Relaxed structures from a DFT study of the etch step SF6(g) → F (on 2 Zr) + SF5 (on 1 O and 1 Zr) (SF6 breaking its S-F bond) on bare monoclinic ZrO2(001)

They can include metastable forms and reference structures, such as a clean host or a free molecule. Learned potentials proposed many of the starting structures, and made any amorphous part.

A slab (F6O64SZr32), relaxed in r2SCAN+rVV10 with the first 24 atoms held:
103
Lattice="10.2553 0 0 0 10.4642 0 0 0 27.5" pbc="T T F"
O 4.068 3.734 6
O 9.196 3.734 6
O 4.068 8.966 6
O 9.196 8.966 6
O 1.314 1.067 6.239
O 6.441 1.067 6.239
O 1.314 6.299 6.239
O 6.441 6.299 6.239
Zr 2.827 5.001 6.896
Zr 7.954 5.001 6.896
Zr 2.827 10.233 6.896
Zr 7.954 10.233 6.896
Zr 0.121 2.426 7.085
Zr 5.249 2.426 7.085
Zr 0.121 7.658 7.085
Zr 5.249 7.658 7.085
O 1.55 3.726 7.686
O 6.678 3.726 7.686
O 1.55 8.959 7.686
O 6.678 8.959 7.686
O 3.697 1.302 7.989
O 8.825 1.302 7.989
O 3.697 6.534 7.989
O 8.825 6.534 7.989
O 3.951 3.991 8.615
O 9.082 3.99 8.611
O 3.952 9.222 8.612
O 9.08 9.223 8.612
O 0.931 1.583 8.967
O 6.058 1.584 8.969
O 0.931 6.815 8.969
O 6.057 6.816 8.969
Zr 2.487 2.841 9.506
Zr 7.617 2.841 9.504
Zr 2.488 8.074 9.506
Zr 7.616 8.073 9.504
Zr 4.811 0.236 9.809
Zr 9.937 0.239 9.809
Zr 4.809 5.471 9.811
Zr 9.939 5.468 9.81
O 1.229 4.183 10.344
O 6.36 4.19 10.335
O 1.228 9.418 10.339
O 6.359 9.418 10.339
O 3.272 1.332 10.73
O 8.399 1.333 10.732
O 3.27 6.564 10.735
O 8.401 6.565 10.733
O 8.745 3.903 11.243
O 3.612 9.132 11.246
O 8.74 9.133 11.247
O 3.612 3.902 11.254
O 5.653 1.046 11.645
O 0.529 1.054 11.641
O 0.527 6.281 11.647
O 5.654 6.282 11.645
Zr 2.077 4.998 12.176
Zr 7.206 4.998 12.167
Zr 2.078 10.233 12.168
Zr 7.204 10.229 12.171
Zr 4.399 2.394 12.478
Zr 9.529 2.4 12.477
Zr 4.393 7.624 12.481
Zr 9.523 7.628 12.477
O 5.963 3.645 12.998
O 0.837 3.651 13.024
O 0.818 8.894 13.012
O 5.949 8.888 13.013
O 2.931 1.249 13.365
O 8.062 1.249 13.366
O 2.933 6.469 13.377
O 8.052 6.484 13.37
O 3.193 3.935 14.013
O 8.325 3.937 13.968
O 3.185 9.166 13.974
O 8.314 9.169 13.987
O 0.208 1.519 14.301
O 5.325 1.524 14.306
O 0.201 6.748 14.303
O 5.325 6.748 14.305
Zr 1.634 2.816 14.912
Zr 6.774 2.817 14.882
Zr 6.761 8.044 14.895
Zr 1.623 8.062 14.895
Zr 4.057 0.226 15.074
Zr 9.181 0.242 15.08
Zr 4.046 5.479 15.105
Zr 9.171 5.473 15.08
O 0.401 4.159 15.744
O 5.628 4.203 15.718
O 5.571 9.401 15.744
O 0.427 9.41 15.75
O 2.787 1.446 15.98
O 7.947 1.508 15.984
O 7.939 6.745 15.988
O 2.827 6.803 15.979
F 3.032 4.117 16.964
F 4.228 3.028 18.509
F 4.234 5.239 18.481
F 2.021 3.03 18.636
S 3.127 4.132 18.599
F 2.027 5.239 18.622
F 3.226 4.149 20.156

A slab (F6O64SZr32), relaxed in r2SCAN+rVV10 with the first 24 atoms held:
103
Lattice="10.2553 0 0 0 10.4642 0 0 0 27.5" pbc="T T F"
O 4.068 3.734 6
O 9.196 3.734 6
O 4.068 8.966 6
O 9.196 8.966 6
O 1.314 1.067 6.239
O 6.441 1.067 6.239
O 1.314 6.299 6.239
O 6.441 6.299 6.239
Zr 2.827 5.001 6.896
Zr 7.954 5.001 6.896
Zr 2.827 10.233 6.896
Zr 7.954 10.233 6.896
Zr 0.121 2.426 7.085
Zr 5.249 2.426 7.085
Zr 0.121 7.658 7.085
Zr 5.249 7.658 7.085
O 1.55 3.726 7.686
O 6.678 3.726 7.686
O 1.55 8.959 7.686
O 6.678 8.959 7.686
O 3.697 1.302 7.989
O 8.825 1.302 7.989
O 3.697 6.534 7.989
O 8.825 6.534 7.989
O 3.952 3.99 8.615
O 9.081 3.99 8.611
O 3.953 9.222 8.612
O 9.08 9.222 8.612
O 0.931 1.583 8.967
O 6.058 1.583 8.969
O 0.931 6.814 8.97
O 6.058 6.816 8.969
Zr 2.488 2.84 9.506
Zr 7.618 2.841 9.503
Zr 2.489 8.073 9.506
Zr 7.617 8.072 9.504
Zr 4.811 0.236 9.809
Zr 9.937 0.238 9.81
Zr 4.81 5.471 9.811
Zr 9.939 5.468 9.81
O 1.229 4.183 10.343
O 6.361 4.189 10.335
O 1.229 9.417 10.339
O 6.359 9.417 10.339
O 3.273 1.331 10.731
O 8.399 1.332 10.732
O 3.27 6.563 10.735
O 8.401 6.564 10.733
O 8.746 3.901 11.243
O 3.613 9.131 11.246
O 8.74 9.132 11.247
O 3.612 3.901 11.254
O 5.653 1.044 11.645
O 0.529 1.052 11.641
O 0.527 6.28 11.647
O 5.654 6.281 11.645
Zr 2.077 4.997 12.175
Zr 7.206 4.997 12.166
Zr 2.078 10.232 12.168
Zr 7.204 10.228 12.171
Zr 4.398 2.392 12.478
Zr 9.529 2.399 12.478
Zr 4.393 7.623 12.481
Zr 9.523 7.627 12.477
O 0.838 3.649 13.024
O 5.963 3.643 12.998
O 0.819 8.893 13.012
O 5.949 8.887 13.014
O 2.931 1.248 13.366
O 8.062 1.247 13.367
O 2.934 6.467 13.377
O 8.053 6.481 13.37
O 3.195 3.932 14.014
O 8.326 3.934 13.968
O 3.186 9.163 13.974
O 8.314 9.166 13.987
O 0.208 1.517 14.301
O 5.325 1.523 14.307
O 0.202 6.745 14.304
O 5.326 6.746 14.305
Zr 1.635 2.813 14.912
Zr 6.775 2.814 14.882
Zr 6.762 8.042 14.895
Zr 1.624 8.06 14.894
Zr 4.057 0.223 15.074
Zr 9.182 0.239 15.081
Zr 4.047 5.476 15.105
Zr 9.171 5.47 15.08
O 0.402 4.156 15.743
O 5.63 4.2 15.718
O 0.428 9.408 15.75
O 5.571 9.398 15.745
O 2.788 1.443 15.98
O 7.947 1.505 15.984
O 7.94 6.742 15.988
O 2.828 6.799 15.979
F 3.036 4.11 16.965
F 4.221 3.052 18.538
F 4.195 5.263 18.491
F 2.012 3.023 18.629
S 3.102 4.141 18.6
F 1.986 5.232 18.595
F 3.175 4.173 20.159

A slab (F6O64SZr32), relaxed in r2SCAN+rVV10 with the first 24 atoms held:
103
Lattice="10.2553 0 0 0 10.4642 0 0 0 27.5" pbc="T T F"
O 4.068 3.734 6
O 9.196 3.734 6
O 4.068 8.966 6
O 9.196 8.966 6
O 1.314 1.067 6.239
O 6.441 1.067 6.239
O 1.314 6.299 6.239
O 6.441 6.299 6.239
Zr 2.827 5.001 6.896
Zr 7.954 5.001 6.896
Zr 2.827 10.233 6.896
Zr 7.954 10.233 6.896
Zr 0.121 2.426 7.085
Zr 5.249 2.426 7.085
Zr 0.121 7.658 7.085
Zr 5.249 7.658 7.085
O 1.55 3.726 7.686
O 6.678 3.726 7.686
O 1.55 8.959 7.686
O 6.678 8.959 7.686
O 3.697 1.302 7.989
O 8.825 1.302 7.989
O 3.697 6.534 7.989
O 8.825 6.534 7.989
O 3.951 3.991 8.614
O 9.079 3.99 8.614
O 3.953 9.222 8.613
O 9.079 9.222 8.615
O 0.932 1.582 8.967
O 6.06 1.583 8.967
O 0.932 6.814 8.967
O 6.059 6.815 8.968
Zr 2.487 2.842 9.505
Zr 7.614 2.842 9.507
Zr 2.489 8.073 9.505
Zr 7.614 8.074 9.507
Zr 4.812 0.237 9.809
Zr 9.938 0.238 9.809
Zr 4.809 5.472 9.81
Zr 9.938 5.47 9.809
O 1.226 4.182 10.343
O 6.356 4.187 10.341
O 1.23 9.418 10.339
O 6.358 9.418 10.342
O 3.275 1.334 10.731
O 8.401 1.334 10.732
O 3.273 6.567 10.732
O 8.402 6.567 10.732
O 3.615 9.136 11.25
O 3.609 3.904 11.25
O 8.738 3.903 11.253
O 8.74 9.136 11.255
O 0.53 1.051 11.64
O 5.659 1.054 11.638
O 0.529 6.281 11.64
O 5.658 6.288 11.64
Zr 2.072 4.995 12.175
Zr 7.202 5.002 12.173
Zr 2.076 10.23 12.17
Zr 7.205 10.234 12.176
Zr 4.394 2.393 12.474
Zr 9.526 2.393 12.477
Zr 4.399 7.629 12.479
Zr 9.528 7.627 12.476
O 0.826 3.65 13.021
O 5.946 3.662 13.013
O 0.833 8.88 13.009
O 5.959 8.887 13.017
O 2.93 1.244 13.368
O 8.065 1.247 13.371
O 2.936 6.473 13.368
O 8.059 6.484 13.37
O 3.186 3.928 13.995
O 8.314 3.935 13.996
O 3.196 9.16 13.99
O 8.323 9.174 14.006
O 0.204 1.506 14.299
O 5.337 1.508 14.281
O 0.21 6.737 14.291
O 5.335 6.744 14.3
Zr 1.641 2.801 14.903
Zr 6.749 2.82 14.894
Zr 1.636 8.042 14.893
Zr 6.775 8.037 14.897
Zr 4.075 0.226 15.078
Zr 9.178 0.248 15.107
Zr 4.052 5.469 15.084
Zr 9.193 5.463 15.084
O 0.454 4.172 15.743
O 5.555 4.171 15.748
O 0.437 9.382 15.739
O 5.582 9.395 15.745
O 2.853 1.503 15.98
O 7.89 1.498 15.976
O 2.814 6.736 15.986
O 7.95 6.725 15.985
F 0.22 1.483 17.171
F 1.359 0.215 18.614
F 9.397 0.16 18.604
S 0.229 1.288 18.764
F 1.309 2.417 18.877
F 9.348 2.361 18.881
F 0.228 1.094 20.318
